1. orthorhombic SnSi₃ (No. 59): GFN1-xTB (tight binding) (remark: without LO-TO splitting) highest zone-center phonon frequency 489 cm⁻¹
2. tetragonal Nb₂Ni (No. 140): optB88-vdW volume 15.7 Å³ per atom
3. rhombohedral CuAlF₆ (No. 148): PBEsol shear modulus (Hill average) 51.01 GPa, Young's modulus (Hill average) 114.0 GPa, elastic constant C11 100.8 GPa, elastic constant C12 -11.20 GPa, elastic constant C13 42.27 GPa, elastic constant C33 144.0 GPa
4. monoclinic VSnSSe₃ (No. 8): rVV10 (remark: doubtful: it relaxed to a cell whose proportions differ from the given one's by over 8%) bulk modulus 34 GPa
5. tetragonal Cd₃SnSe₄ (No. 121), uniaxial ε_[100] = +2%, ε_⊥ = 0: PBEsol calculated smallest direct gap 1.488 eV
6. tetragonal Sr₂Ca₂Bi₂S (No. 139), -1.5% strain applied along the [001] axis: PBEsol (remark: without LO-TO splitting) highest zone-center phonon frequency 391 cm⁻¹
7. monoclinic ZrSnTaSe₄Te₂ (No. 8): PBEsol (remark: doubtful: the cell and its end members may not have kept one structure) energy of mixing from Sn2TaSe4Te2 and Zr2TaSe4Te2 in the C2/m structure -4.094 meV/atom
8. tetragonal Tl₂NaInF₆ (No. 87): HSE06 volume 16.9 Å³ per atom
9. rhombohedral In₅PBi₂Sb₂ (No. 160): MACE-MPA-0 (machine-learned potential) (remark: without LO-TO splitting) highest zone-center phonon frequency 266 cm⁻¹
10. hexagonal Hf₆PtAl₂ (No. 189), at a pressure of 6 GPa: PBEsol volume 18.9 Å³ per atom
11. Rb2N3I (P4/mbm): r2SCAN calculated band gap 4.68 eV
12. tetragonal Ba₂Al (No. 139): LDA (remark: doubtful: it relaxed to a cell whose proportions differ from the given one's by over 8%; without LO-TO splitting) highest zone-center phonon frequency 179 cm⁻¹
13. monoclinic TiGeSi (No. 15): optB88-vdW density of states within about 0.2 eV of the Fermi level 0.378 states/eV per atom
14. trigonal MgBeAsH (No. 156), at the lattice parameters of MgBePH: HSE06 (remark: without LO-TO splitting) highest zone-center phonon frequency 1611 cm⁻¹
15. Cs4BaSr3Bi4 (I-42m), +0.8% biaxial strain in the (001) plane: HSE06 calculated band gap 1.14 eV
16. Rb2AuBr (Cmcm): r2SCAN volume 39.2 Å³ per atom
17. triclinic Cs₂Au₂HfSe₃S (No. 1): PBEsol (remark: doubtful) static dielectric constant 10.1
18. monoclinic BaCa₃Zn₄Ge₄ (No. 12), -2.4% strain applied along the [001] axis: HSE06 volume 23.3 Å³ per atom
19. In3Ga3P4Sb2 (P3m1): r2SCAN lowest optical phonon at the zone centre (negative if imaginary) 27.84 cm⁻¹
20. Tl2O2ClI (Pmm2), +2.4% biaxial strain in the (001) plane: r2SCAN+D3(BJ) lattice constant a 3.931 Å, lattice constant b 4.263 Å, lattice constant c 8.634 Å, density 6.923 g/cm³, mean distance to the nearest neighbour 2.429 Å, shortest distance from O to its first shell of neighbours 2.237 Å
21. Na2SnZrSe4 (P2/m): PBEsol lowest optical phonon at the zone centre (negative if imaginary) 53.87 cm⁻¹
22. rhombohedral V₂PdN (No. 166): r2SCAN density of states within about 0.2 eV of the Fermi level 0.803 states/eV per atom, mean Fermi velocity 3.482 10⁵ m/s, Drude plasma energy (mean over directions) 5.144 eV, Drude plasma energy (in the basal plane) 5.679 eV, resistivity times mean free path, ρλ (mean over directions) 7.156 10⁻¹⁶ Ω m², resistivity times mean free path, ρλ (in the basal plane) 5.865 10⁻¹⁶ Ω m²
23. BaTiN2 (P4/nmm): PBEsol lowest optical phonon at the zone centre (negative if imaginary) 81.64 cm⁻¹
24. rhombohedral In₃GaPAs₃ (No. 160): PBEsol formation energy -0.19 eV per atom